Computed values

HSE06 hybrid DFT predicts that cubic GaCoGe (110) (F-43m) (11.8 Å film) has a workfunction of 4.68 eV. HSEsol predicts that the (110) surface of Fe6PtPdNi2 (P4mm) (7.5 Å film) (remark: doubtful: it includes the strain energy of another functional's geometry) has a γ_surf of 2.23 J m-2. DFT (PBEsol) predicts that the (001) surface of DyNiIn2 (Cmcm) (7.4 Å film) has a net spin moment of 1.14 μB/atom. DFT (PBEsol) predicts that a Zr substitutional on Sc (site 2 of 5) in triclinic scandium(III) telluride (Sc2Te3) (P-1) (1 in 16) has a computed ε(lowest unoccupied) − ε(highest occupied) of 0.000 eV.